| Formula | Symmetry | Case | Theory | Remark | Result |
|---|---|---|---|---|---|
| gas-phase ion-pair formation e⁻ + HfMeF3 → HfF3⁺ + CH3⁻ + e⁻ | - | - | PBE0-D3(BJ)//ωB97X-D3(BJ) | not checked against measurements | thermochemical threshold energy at 0 K 11.49 eV |
| bare TiN(100) slab | - | reaction [C4H9S]* + MoF6 → F* + [C4H9S]MoF5* at a full inhibitor layer of butanethiol (bound by BuSH → C4H9S* + ½ H2; 5.6 per nm²), A = 1.78 nm², P = 10 Pa | transition-state theory on optB88-vdW//r2SCAN+rVV10 | not checked against measurements; from a constrained structure, not a true saddle; in the adsorbed product the ligand only bridges to the surface; other bonds change too; the reference layer relaxed to a lower form; the top may be a constrained point on the way into the layer; with estimated vibrations | log10 of the reverse rate constant in s⁻¹ (400 °C) -0.5 |
| lithium and gallium co-doped ZnO, hexagonal BN-like polymorph with planarity enforced, 4.17% and 4.17% of cation sites respectively | - | no applied stress, one SQS realization with cell contents Zn44Li2Ga2O48 | DFT-LDA | the same calculation in HSE06 missed its lab check | computed band gap (counting any defect levels) 0.98 eV |
| sinoite (Si2N2O) | - | nitrogen monovacancy complexed with a silicon monovacancy, charge 0, spin 1/2, about C1 symmetry, nucleus: Si with 2 O at 1.64 to 1.66 Å and 2 N at 1.76 to 1.80 Å, part of the defect, 3.3 Å from the atom with the most spin | DD-PBE0 on HSE06 geometries | - | net spin on the atom (in its Voronoi cell) -0.001 electrons |
| Ti | P63/mmc | C atoms randomly occupying interstitial sites, c = 6.2/100 per lattice site | r2SCAN on PBEsol geometries | - | rough share of the projected density of states at the Fermi level (on Ti) 100 %; rough share of the projected density of states at the Fermi level (on C) 0.0 % |
| polar orthorhombic (Pca21) HfO2 with Mg on 3.12% of the cation sites and compensating vacancies on 1.56% of the O sites | - | one Hf31MgO63 quasi-random supercell as a single-domain (001) film, equibiaxial strain of 0%, Voigt axes set with 1 on the long axis and 3 on the polarization vector counted from the fluorite structure | r2SCAN meta-GGA | not checked against measurements | elastic constant C11 369 GPa; elastic constant C22 401 GPa; elastic constant C33 404 GPa; elastic constant C23 130 GPa; elastic constant C13 107 GPa; elastic constant C12 139 GPa |
| c-In2O3 | - | oxygen-site carbon complexed with the hydrogen interstitial, charge +1, C1 symmetry, local vibrational mode: the 4th highest of 6, mainly a stretch of O-C | r2SCAN meta-GGA | - | share of the mode's kinetic energy (on an O 1.49 Å from the defect's C) 0.48; share of the mode's kinetic energy (on the defect's C) 0.47; angle of the motion from a ⟨110⟩ direction (for the defect's C) 18 degrees |
| amorphous SiO2 film with W(110) top and bottom electrodes and 1.8 × 10¹⁴ cm⁻² of extra oxygen | - | W atom (bonded to 14 W at 2.72 to 3.17 Å; 4.4 Å into the electrode from the electrode's outer plane) in a stack | LAK ΔSCF on r2SCAN geometries | atoms' shifts narrowly missed their lab check; one small model of the interface; the stack has a lower, rebuilt form | core-level W 4f7/2 binding energy (from the Fermi level, calibrated to one measured line) 31.18 eV; core-level W 4f binding-energy shift (relative to the mean line inside the electrode) 0.00 eV |